Simulation summary

InAl3P4 (P3m1) by r2SCAN+rVV10 => mean atomic volume 22 Å³ per atom
tetragonal Co2 Ir1 Ni1 (P4/mmm) by SOGGA11 => E_f 0.0 eV/atom
LaRuCoSi2 (I-4m2) by r2SCAN => E_f -0.8 eV/atom
tetragonal Cu4 Mg1 Mn1 Zn2 (P4/mmm) by PET-OMat-S (machine-learned potential) => elastic stiffness constant C44 76.02 GPa, ν_VRH 0.361, polycrystalline longitudinal elastic wave velocity vl 4.445 km/s, aggregate shear-wave velocity VS 2.070 km/s, θD^el 292.0 K
rhombohedral Br6 In2 Rb1 Y1 (R3) by r2SCAN+rVV10 => theoretical bandgap energy 3.6 eV
LiGa2PSe2 (I-4m2) by PBEsol (remark: without LO-TO splitting) => top zone-centre optical mode 394 cm⁻¹
ScTa5 (Cm), at 1 GPa by LDA => electronic DOS in a window of about ±0.2 eV centered on the Fermi energy 1.105 states/eV per atom
TaPt2Se3Te3 (Cm), at 4 GPa by HSE06+D3(BJ) => theoretical bandgap energy 0.0 eV
trigonal Ge1 O3 Sn1 (P3̄1m) by rev-vdW-DF2 (remark: doubtful) => hole effective mass mh* harmonically averaged over directions 2.309 m_e
GdSn3 (Pm-3m) by HSE06 (remark: not the ground state) => magnetization M 1.8 Bohr magnetons per atom
rhombohedral Al5 N2 P2 Sb1 (R3m), on the lattice of Ga5N2P2Sb by HSE06 (remark: doubtful) => electronic DOS in a window of about ±0.2 eV centered on the Fermi energy 0.047 states/eV per atom
orthorhombic carbon dioxide (Pbcn), at 1 GPa by SCAN0 => theoretical lowest direct band-gap energy E_dir 9.458 eV